Calculated properties

Al2NP in P-6m2 was studied in r²SCAN, where its average electron effective mass equals 0.21 m₀.
alpha-quartz silica (+1.2% isotropic strain within the (0001) plane) was studied in r²SCAN, where its average electron effective mass equals 0.50 m₀. Experimentally, SiO2 (amorphous) has an electron mass of 0.5 m_e (film, tunnelling effective mass, thermally grown thin oxide, Fowler-Nordheim tunnelling).
Ge2CO6 in C222 was studied in r2SCAN+D3(BJ)-ATM, where its average electron effective mass equals 0.48 m₀.
Within GGA-PBE, half-Heusler CoZrSb in F-43m is found to have an average electron effective mass of 1.75 m₀.
Within PBEsol+D3, an ultrathin sheet of HgPbSe2 (in-plane εxx = εyy = +1.5%) is found to have an average electron effective mass of 0.09 m₀.
Within vdW-DF-cx, w-boron nitride in P6_3mc (-1.6% isotropic strain within the (11-20) plane) is found to have an average electron effective mass of 0.41 m₀.
ordered Cd0.75Zn0.25S in Cm (under uniaxial strain of +2.4% in the [100] direction, other dimensions fixed) was studied in optB88-vdW, where its average electron effective mass equals 0.12 m₀.
Within GGA-PBEsol, sodium tetrachloroindate in R-3m (under 1.5 GPa pressure) is found to have an average electron effective mass of 0.43 m₀.
TiZrSrBaO6 in Pmm2 was studied in GGA-PBEsol, where its average electron effective mass equals 0.61 m₀.
Within rev-vdW-DF2, sodium metaphosphate in R3m is found to have an average electron effective mass of 0.58 m₀.
Within GGA-PBEsol, ordered ZnTe0.75S0.25 in P-43m is found to have an average electron effective mass of 0.10 m₀.
ordered Ge0.5Si0.5O2 in P2_1 was studied in TPSS, where its average electron effective mass equals 0.61 m₀.
Within DFT-LDA, Al2In3P2As3 in R3m is found to have an average electron effective mass of 0.06 m₀.
Within r²SCAN, iron trigallide in P4_2/mnm (+1.2% isotropic strain within the (001) plane) is found to have an average electron effective mass of 1.01 m₀.
Within GGA-PBEsol, an ultrathin sheet of GST124 (in-plane εxx = εyy = +1.5%) (remark: doubtful: the gap is so narrow that the bands may be inverted) is found to have an average electron effective mass of 0.09 m₀.
AlGaInP3 in Imm2 was studied in DFT-LDA (remark: doubtful), where its average electron effective mass equals 0.16 m₀.
ordered Sn0.25Si0.75O2 in R3m was studied in GGA-PBEsol, where its average electron effective mass equals 1.54 m₀.
Within GGA-PBEsol, ScBi2AlO6 in R-3 (remark: doubtful) is found to have an average electron effective mass of 0.52 m₀.
cubic tungsten trioxide (-1% isotropic strain within the (001) plane) was studied in GGA-PBEsol (remark: doubtful), where its average electron effective mass equals 0.23 m₀. In the lab, unstrained WO3 (P21/c) shows an electron mass of 0.9 m_e (298 K, approximate value).
Within GLLB-SC, B1 sodium fluoride is found to have an average electron effective mass of 0.66 m₀.
Within GGA-PBEsol, lutetium niobate in P-4m2 (remark: doubtful) is found to have an average electron effective mass of 0.58 m₀.
Within rev-vdW-DF2, MoSSe in P-6m2 (under uniaxial strain of +3% in the [11-20] direction, other dimensions fixed) is found to have an average electron effective mass of 0.62 m₀.
Within GGA-PBE, Be4HgTe5 in I-4 is found to have an average electron effective mass of 1.08 m₀.
Within DFT-LDA, ordered W0.25Mo0.75Te2 in Imm2 ([001] axis strained uniaxially by +1.5%) (remark: doubtful) is found to have an average electron effective mass of 0.58 m₀.
ZnHfO3 in R32 ([0001] axis strained uniaxially by +0.75%) was studied in PBE+U, where its average electron effective mass equals 0.37 m₀.
Within GGA-PBEsol, HfSi2O6 in C222 (under 2 GPa pressure) is found to have an average electron effective mass of 0.56 m₀.
Within SCAN, ordered NaBr0.75Cl0.25 in Pm-3m ((001) biaxial strain, ε∥ = +2%, ε⊥ = 0) is found to have an average electron effective mass of 0.35 m₀.
SrCaMoWO8 in I-4 (+2% biaxial strain in the (001) plane) was studied in GGA-PBE (remark: doubtful), where its average electron effective mass equals 3.04 m₀.
Within r2SCAN+rVV10, W3MoSe8 in P-6m2 (+3% uniaxial strain along [11-20], other dimensions held) is found to have an average electron effective mass of 0.80 m₀.
Within GGA-PBEsol, ordered ZnS0.5Se0.5 in P-4m2 is found to have an average electron effective mass of 0.13 m₀.
Within DFT-LDA, ZnCd3Se2Te2 in Cm ([001] axis strained uniaxially by -1%) is found to have an average electron effective mass of 0.05 m₀.
Within GGA-PBEsol, Pb2ZrTiO6 in Pmm2 (+0.5% biaxial strain in the (001) plane) (remark: doubtful) is found to have an average electron effective mass of 1.03 m₀.